Within HSE06 hybrid DFT, V₂O₁₁Se₃ (P2₁/c) is found to have a calculated minimum direct energy gap of 3.35 eV and a calculated E_gap with SO coupling of 3.33 eV.
Within r2SCAN meta-GGA, Gd(BF4)3 (P63/m) is found to have an energy above hull (E_hull) of 0.0 meV per atom, an E_coh of 5.47 eV atom⁻¹ and a ρ of 3.54 g cm⁻³.
AgAuO2 (Pmna) was studied in r2SCAN+SOC, where its valence-band spin splitting equals 0.00 meV, its VB spin-splitting coefficient α equals 0.00 eV Å, its conduction band spin-splitting energy equals 0.00 meV and its coefficient α of the linear-in-k spin splitting in the conduction band equals 0.00 eV Å.
Gd3Au7Sn3 (P63/m) was studied in r2SCAN meta-GGA, where its Gd 5d partial density of states at the Fermi level per eV per Gd atom equals 0.68, its Gd 4f partial density of states at the Fermi level per eV per Gd atom equals 0.045, its Au 5d partial density of states at the Fermi level per eV per Au atom equals 0.089, its Sn 5s partial density of states at the Fermi level per eV per Sn atom equals 0.043 and its Sn 5p partial density of states at the Fermi level per eV per Sn atom equals 0.48.
Within r2SCAN+rVV10 shifted to the HSE06 gap, PbHgS₂ (lead mercury sulfide) (R3̄m) is found to have a calculated absorption threshold measured from the band-gap energy of 0.61 eV, a threshold energy for direct absorption of 10 per micrometer of 2.83 eV, a direct absorption coefficient at 589 nm of 0.00 per μm and an ideal solar cell efficiency η (thickness L = 0.5 μm, direct absorption) of 6.1 %.
osmium(VIII) oxide (OsO₄) (I4̄2m) was studied in r2SCAN+rVV10, where its cohesive energy with SOC equals 4.95 eV atom⁻¹.
Within HSE06 hybrid DFT, K2ZnSnSe4 (I-42m) is found to have a calculated minimum direct energy gap of 2.85 eV, a calculated E_gap with SO coupling of 2.64 eV and a calculated smallest direct gap including spin–orbit coupling (SOC) of 2.71 eV.
intermetallic NiRu₃Al₄ (Pmmm) was studied in r2SCAN meta-GGA, where its elastic tensor component C11 equals 342 GPa, its elastic tensor component C12 equals 145 GPa, its elastic tensor component C13 equals 135 GPa, its elastic tensor component C22 equals 370 GPa, its elastic tensor component C23 equals 119 GPa and its elastic tensor component C33 equals 366 GPa.
Cs₂SrCrCl₆ (cesium strontium chromium chloride) (I4/mmm) was studied in r2SCAN+U+rVV10, where its enthalpy of formation equals -2.2 eV atom⁻¹.
LiMg₂ReH₆ (lithium magnesium rhenium hydride) (R3̄m) was studied in r2SCAN meta-GGA, where its calculated band gap equals 2.5 eV.
intermetallic Rh₃CuAl₄ (Pmmm) was studied in r2SCAN meta-GGA, where its bulk modulus equals 192 GPa.
Within r2SCAN meta-GGA, WIrB₄ (tungsten iridium boride) (P6̄m2) is found to have a L* of 69, a redness (a*) of -5, a color parameter b* of -5 and a C* of 7.
Within r2SCAN+SOC, Sr3Lu(BO3)3 (R-3) is found to have a valence-band spin splitting of 0.00 meV, a VB spin-splitting coefficient α of 0.00 eV Å, a conduction band spin-splitting energy of 0.00 meV and a coefficient α of the linear-in-k spin splitting in the conduction band of 0.00 eV Å.
WAs2 (C2/m) was studied in r2SCAN meta-GGA, where its elastic tensor component C46 equals 32.9 GPa.
intermetallic LaNiCuSn₂ (P4/nmm) was studied in r2SCAN meta-GGA, where its magnitude of the Ni quadrupole coupling constant equals 6.57 MHz, its position of the highest-frequency peak in the nickel NQR spectrum equals 3.28 MHz, its zz component of the Cu electric-field-gradient tensor in its principal axis system equals -1.55 ×10²¹ V/m², its copper electric field gradient (EFG) asymmetry parameter equals 0.00, its magnitude of the Cu quadrupole coupling constant equals 8.23 MHz and its position of the highest-frequency peak in the copper NQR spectrum equals 4.12 MHz.
lithium hydrazinium tetrafluoroberyllate (LiBeN₂H₅F₄) (Pna2₁) was studied in r2SCAN+SOC, where its valence-band spin splitting equals 0.00 meV and its conduction band spin-splitting energy equals 0.00 meV.
NbTi₃La₃Ba₂O₁₅ (P3c1) was studied in r2SCAN meta-GGA, where its average volume of barium atoms by Bader partitioning equals 21.9 Å3, its average volume of lanthanum atoms by Bader partitioning equals 17.6 Å3, its average volume of titanium atoms by Bader partitioning equals 6.9 Å3, its average volume of niobium atoms by Bader partitioning equals 9.0 Å3 and its average volume of oxygen atoms by Bader partitioning equals 12.8 Å3.
Within r2SCAN meta-GGA, NdNaP₄O₁₂ (P2₁/c) is found to have a zz component of the Na electric-field-gradient tensor in its principal axis system of 0.65 ×10²¹ V/m², a sodium electric field gradient (EFG) asymmetry parameter of 0.55, a magnitude of the Na quadrupole coupling constant of 1.64 MHz and a position of the highest-frequency peak in the sodium NQR spectrum of 0.862 MHz.
Within r2SCAN meta-GGA, Mg3In6Ga2 (I4/mmm) is found to have an unscreened plasma energy of the conduction electrons of 5.89 eV, an unscreened plasma energy (minimum over polarisation directions) of 3.94 eV, a ħω of the lowest plasmon of 11.64 eV, a plasmonic quality factor −ε1/ε2 at 633 nm of 0.45, a solar absorptance αs (opaque) of 26 % and a light transmittance τv of a 10 nm layer of 10 %.
intermetallic CaRh₂Sn₂ (P4/nmm) was studied in r2SCAN meta-GGA, where its DOS at EF with SOC equals 0.48 per eV per atom.
Within r2SCAN meta-GGA, ZrRuP (Pnma) is found to have an average Bader charge of Zr of 1.62 e, an average Bader charge of Ru of -0.57 e and an average Bader charge of P of -1.05 e.
Within r2SCAN+rVV10 shifted to the HSE06 gap, LiBa₂LaTe₄ (lithium barium lanthanum telluride) (P2/m) is found to have a n∞ of 2.52, an ion-clamped dielectric constant of 6.37, a RI at 589 nm of 2.88, a birefringence Δn at long wavelengths of 0.076, a Δn at 589 nm of 0.113 and a threshold energy for direct absorption of 1 per micrometer of 2.31 eV.
Within HSE06 hybrid DFT, cobalt(III) fluoride (CoF₃) (P4/mbm) is found to have a calculated minimum direct energy gap of 4.18 eV.
Zr2NiGa3 (Cm) was studied in r2SCAN meta-GGA, where its average Bader charge of Zr equals 1.43 e, its average Bader charge of Ni equals -0.87 e and its average Bader charge of Ga equals -0.66 e.